According to LAK on r2SCAN geometries, an In atom (bonded to 5 O; 3.79 Å from the defect) at interstitial H (charge +1; as a hydroxyl; nearest metals Zn at 2.5 Å, Zn at 2.6 Å, In at 2.7 Å, Zn at 2.9 Å and Zn at 3.0 Å) in a-InGaZnO4 obtained at a quenching rate of 3 K ps⁻¹ (remark: such values missed their lab check, which had only other elements; a learned potential made the glass) has a ¹¹⁵In C_Q of -145 MHz.
According to LAK on r2SCAN geometries, an In atom (bonded to 5 O and 1 H; to 6 O without the defect; 1.93 Å from the defect) at an O vacancy holding two H (charge 0; as two H on metals; the missing O was bonded to 2 In and 2 Zn; nearest metals Zn at 1.9 Å, In at 2.2 Å, Zn at 2.5 Å, In at 2.5 Å and Zn at 3.0 Å) in amorphous In-Ga-Zn oxide (In:Ga:Zn = 3:1:1) (remark: such values missed their lab check, which had only other elements; a learned potential made the glass) has a ¹¹⁵In C_Q of -135 MHz.
At the r2SCAN with semicore states level, an In atom (bonded to 7 O at 2.07 to 2.50 Å) in amorphous indium gallium zinc oxide with an atomic ratio of In:Ga:Zn = 10:1:1 (no defects, quench #3) (remark: such values missed their lab check, which had only other elements; a learned potential made the glass) shows a ¹¹⁵In C_Q of -243 MHz.
According to LAK on r2SCAN geometries, an In atom (bonded to 5 O; 3.78 Å from the defect) at interstitial H (charge +1; as a hydroxyl; nearest metals In at 2.6 Å, In at 2.7 Å, Zn at 2.7 Å, Zn at 2.8 Å and Zn at 3.0 Å) in amorphous indium gallium zinc oxide with an atomic ratio of In:Ga:Zn = 2:1:2 (remark: such values missed their lab check, which had only other elements; a learned potential made the glass; the sign means little, as η is near 1) has a ¹¹⁵In C_Q of 246 MHz.
According to r2SCAN meta-GGA, an In atom (bonded to 5 O; 2.62 Å from the defect) at an O vacancy (charge +2; the missing O was bonded to 2 In and 1 Ga; nearest metals In at 2.2 Å, Ga at 2.3 Å, In at 2.6 Å, In at 3.0 Å and Ga at 3.4 Å) in amorphous In-Ga-Zn oxide (In:Ga:Zn = 3:2:1) (remark: such values missed their lab check, which had only other elements; a learned potential made the glass) has a ¹¹⁵In C_Q of -510 MHz and an EFG tensor asymmetry of 0.52.
According to r2SCAN meta-GGA, an In atom (bonded to 4 O; to 5 O without the defect; 3.93 Å from the defect) at interstitial H (charge -1; as H on metal; nearest metals Zn at 1.7 Å, In at 2.0 Å, Zn at 2.4 Å, Ga at 3.2 Å and In at 3.2 Å) in amorphous indium gallium zinc oxide with an atomic ratio of In:Ga:Zn = 4:2:3 (remark: such values missed their lab check, which had only other elements; a learned potential made the glass; usually not the lowest form at this charge) has a ¹¹⁵In C_Q of 207 MHz and an EFG tensor asymmetry of 0.63.
According to HSE06 on r2SCAN geometries, an In atom (bonded to 6 O; 3.62 Å from the defect) at interstitial H (charge -1; as H on metal; nearest metals Zn at 1.7 Å, In at 1.8 Å, Zn at 2.6 Å, Zn at 3.1 Å and Ga at 3.2 Å) in amorphous In-Ga-Zn oxide (In:Ga:Zn = 5:1:3) (remark: such values missed their lab check, which had only other elements; a learned potential made the glass; usually not the lowest form at this charge) has a ¹¹⁵In C_Q of 166 MHz.
At the HSE06 on r2SCAN geometries level, an In atom (bonded to 5 O; to 6 O without the defect; 2.33 Å from the defect) at an O vacancy (charge +2; the missing O was bonded to 3 In and 1 Ga; nearest metals In at 2.2 Å, In at 2.3 Å, In at 2.4 Å, Ga at 2.4 Å and In at 3.1 Å) in amorphous In-Ga-Zn oxide (In:Ga:Zn = 4:1:1) (remark: such values missed their lab check, which had only other elements; a learned potential made the glass; the sign means little, as η is near 1) shows a ¹¹⁵In C_Q of 127 MHz.
At the LAK on r2SCAN geometries level, an In atom (bonded to 5 O; to 6 O without the defect; 2.37 Å from the defect) at an O vacancy (charge 0; the missing O was bonded to 4 In; nearest metals In at 1.7 Å, In at 2.1 Å, In at 2.2 Å, In at 2.4 Å and Ga at 3.4 Å) in amorphous In-Ga-Zn oxide (In:Ga:Zn = 3:1:2) (remark: such values missed their lab check, which had only other elements; a learned potential made the glass; includes a lasting rearrangement of the glass) shows a ¹¹⁵In C_Q of 166 MHz.
According to HSE06 on r2SCAN geometries, an In atom (with a share of the trapped electrons; neighbours O at 2.12, 2.13, 2.14 and 2.34 Å; nearest metal In at 3.00 Å; 1.79 Å from the defect) at an O vacancy (charge 0; the missing O was bonded to 3 In; nearest metals In at 1.8 Å, In at 2.2 Å, In at 2.3 Å, In at 2.8 Å and Ga at 3.8 Å) in a-InGaO (In:Ga = 3:1) (remark: such values missed their lab check, which had only other elements; a learned potential made the glass) has a ¹¹⁵In C_Q of 243 MHz and an EFG tensor asymmetry of 0.62.
According to HSE06 on r2SCAN geometries, an In atom (bonded to 5 O at 2.05 to 2.20 Å) in amorphous In2O3 (defect-free, quenched sample 4) (remark: such values missed their lab check, which had only other elements; a learned potential made the glass) has a ¹¹⁵In C_Q of -225 MHz.
According to LAK on r2SCAN geometries, an In atom (neighbours O at 2.10, 2.12, 2.13, 2.31 and 2.41 Å; H at 1.82 Å; nearest metal Zn at 3.11 Å; 1.82 Å from the defect) at interstitial H (charge -1; as H on metal; nearest metals In at 1.8 Å, In at 2.0 Å, In at 2.9 Å, In at 2.9 Å and In at 3.0 Å) in a-InZnO (In:Zn = 1:1) (remark: such values missed their lab check, which had only other elements; a learned potential made the glass; usually not the lowest form at this charge) has a ¹¹⁵In C_Q of 329 MHz and an EFG tensor asymmetry of 0.50.
At the HSE06 on r2SCAN geometries level, an In atom (bonded to 6 O; 3.32 Å from the defect) at an O vacancy (charge +2; the missing O was bonded to 2 In and 1 Ga; nearest metals In at 2.4 Å, Ga at 2.6 Å, Ga at 2.8 Å, In at 3.0 Å and Ga at 3.2 Å) in amorphous indium gallium zinc oxide with an atomic ratio of In:Ga:Zn = 1:2:1 (remark: such values missed their lab check, which had only other elements; a learned potential made the glass) shows a ¹¹⁵In C_Q of -244 MHz.
At the r2SCAN meta-GGA level, an In atom (bonded to 6 O; 3.26 Å from the defect) at interstitial H (charge -1; as H on metal; nearest metals In at 2.0 Å, In at 2.0 Å, In at 2.7 Å, In at 3.1 Å and In at 3.2 Å) in a-InZnO (In:Zn = 5:1) (remark: such values missed their lab check, which had only other elements; a learned potential made the glass; usually not the lowest form at this charge; includes a lasting rearrangement of the glass) shows a ¹¹⁵In C_Q of -177 MHz and an EFG tensor asymmetry of 0.35.
According to r2SCAN meta-GGA, an In atom (bonded to 5 O and 1 H; to 6 O without the defect; 2.05 Å from the defect) at an O vacancy holding one H (charge -1; as H on metal; the missing O was bonded to 4 In; nearest metals In at 2.1 Å, In at 2.3 Å, In at 2.3 Å, In at 2.6 Å and Ga at 3.1 Å) in a-InGaO (In:Ga = 1:1) (remark: such values missed their lab check, which had only other elements; a learned potential made the glass; it may ionize in a larger cell; metals trap two of the electrons, and in HSE06 such forms are almost never as stable as charge +1) has a ¹¹⁵In C_Q of 193 MHz and an EFG tensor asymmetry of 0.84.
According to LAK on r2SCAN geometries, an In atom (bonded to 5 O; 3.38 Å from the defect) at interstitial H (charge +1; as a hydroxyl; nearest metals Ga at 2.2 Å, Ga at 2.5 Å, Ga at 2.7 Å, In at 2.8 Å and Ga at 3.3 Å) in amorphous indium gallium zinc oxide with an atomic ratio of In:Ga:Zn = 2:2:1 (remark: such values missed their lab check, which had only other elements; a learned potential made the glass) has a ¹¹⁵In C_Q of -385 MHz.
At the HSE06 on r2SCAN geometries level, an In atom (bonded to 5 O; to 6 O without the defect; 3.71 Å from the defect) at an O vacancy holding one H (charge +1; as H on metal; the missing O was bonded to 1 In and 2 Zn; nearest metals Zn at 2.0 Å, Zn at 2.2 Å, In at 2.5 Å, Zn at 3.0 Å and In at 3.1 Å) in amorphous indium gallium zinc oxide with an atomic ratio of In:Ga:Zn = 2:1:3 (remark: such values missed their lab check, which had only other elements; a learned potential made the glass) shows a ¹¹⁵In C_Q of -191 MHz.
According to LAK on r2SCAN geometries, an In atom (bonded to 5 O; 2.62 Å from the defect) at an O vacancy (charge +2; the missing O was bonded to 4 In; nearest metals In at 2.1 Å, In at 2.5 Å, In at 2.6 Å, In at 2.7 Å and Zn at 3.6 Å) in amorphous In-Ga-Zn oxide (In:Ga:Zn = 2:1:1) (remark: such values missed their lab check, which had only other elements; a learned potential made the glass) has a ¹¹⁵In C_Q of -194 MHz.
According to LAK on r2SCAN geometries, an In atom (bonded to 6 O at 2.16 to 2.23 Å) in amorphous In-Zn oxide (In:Zn = 1:3) (defect-free, quenched sample 2) (remark: such values missed their lab check, which had only other elements; a learned potential made the glass) has a ¹¹⁵In C_Q of -112 MHz.